Simulation summary

## alpha-Al$_2$O$_3$ (R$\bar{3}$c, no. 167), nearest-neighbor O$_{i}$–O$_{i}$ pair, charge 0, C2 symmetry, local vibrational mode: the 2nd highest of 4 found about its light atoms, shared by the defect's O and O
r²SCAN results
remark: its lab check passed, but had no case like this; the structure may be metastable in r2SCAN
harmonic frequency: 1267 cm-1
harmonic wavenumber ν̃ of the doubly ¹⁸O-labelled defect (both ¹⁶O replaced): 1232 cm-1

## SiO$_2$ (amorphous, dried, strained and exposed Si, free OH: 1.4/nm²), C atom (bonded to 3 H and Si; one of 3 alike) of intact adsorbed trimethyl(pyrrolidino)silane, adsorbed at a surface density of 0.69 × 10¹⁴ per cm²
PBEsol ΔSCF on r2SCAN+rVV10 geometries results
remark: its lab check passed, but had no case like this; one small patch, and a learned potential made the glass; the surface is metastable, as it has a lower form
C 1s core-electron binding energy (CEBE) from the adsorbate-free substrate's vacuum level on a scale anchored to one measured line: 290.40 eV

## decomposition of surface-bound SiH to H* and Si* on Si-terminated CoSi$_2$ (111)
r2SCAN+rVV10//rev-vdW-DF2 results
remark: not checked against measurements
reaction energy relative to isolated adsorbed species, without coadsorbate interactions: 0.19 eV

## Hf–N bond cleavage in Hf(OH)$_3$-NH$_2$ (a cluster model of an oxidized hafnium nitride surface) by HCl in aqueous solution, extra explicit H2O: 3, etchant: 1 mol/L, preassociated, pathway: metal binds incoming ligand first
PBE0-D3(BJ)/SMD//B3LYP-D4 results
remark: this method missed its lab check; the change with temperature is unreliable; the metal has fewer neighbors than in many solids, so may react far more easily than its film; the metal may hold too few waters; ωB97M-V's barriers on metals are below measured ones
log10 of the Eyring rate constant per bond (s⁻¹) at 80 °C and 1 M preassociated etchant: 4.2

## gaseous ZrBr⁻, triplet, anion of: zirconium monobromide
ωB97M-V//ωB97X-D3(BJ) results
remark: the singlet is spin-contaminated, so the true gap is probably about twice this
E$_{el}$(S = 0) − E$_{el}$(S = 1): 0.29 eV

## InGaZnO$_4$ (amorphous, 6.9 surface OH per nm²), surface In atom (bonded to 5 O, and to O of the adsorbate; 1.2 Å below the adsorbate-free surface's top heavy atom) beside the adsorbed product of the step O-ZrCl3* + H2O → O-ZrCl2(OH)* + HCl (earlier: ZrCl4 binds at O-H and loses Cl as HCl), adsorbed at a surface density of 0.86 × 10¹⁴ per cm²
PBEsol ΔSCF on r2SCAN+rVV10 geometries results
remark: its lab check passed, but had no case like this; one small patch, and a learned potential made the glass; the surface is metastable, as it has a lower form; the product may have lower forms
indium 3d5/2 core-electron binding energy shift (ΔCEBE) from the same level in the substrate: 0.21 eV

## product complex for the gas-phase abstraction reaction RhCl3 + SiCl3 → RhCl2 + SiCl4, doublet state
PW6B95-D3(BJ)//ωB97X-D3(BJ) results
remark: not checked against measurements; a ground state's spin is unsure
enthalpy relative to the separated reactants at 298 K: -277.7 kJ mol⁻¹

## monoclinic HfO$_2$ (P2$_1$/c, no. 14), N$_{O}$ defect, on O bonded to 3 Hf at 2.08 Å on average, magnetization 1 μB per cell at charge +4 and 0 μB per cell at charge +3, not the lowest-energy form at charge +4
HSE06 results
remark: it has rearranged away from the named sites; one charge is never the lowest (negative U); the host also self-traps holes; such barriers missed their lab check, and real ones can be far lower
classical hole capture barrier at charge +3 from the configuration coordinate diagram: 0.01 eV
hole capture barrier from Marcus theory (initial charge state +3): 0.01 eV